DFT results

compound & space group & method & remark & mean spins with what they induce (V) [μB] \\
\hline
tetragonal Mn2VTa3 & P4/mmm & r²SCAN & With all its spins parallel, the crystal lies 4.7 meV per spin above this order in r2SCAN, which is far less than in the model. So its spins don't follow the model, and none of these values can be relied on & 0.49 \\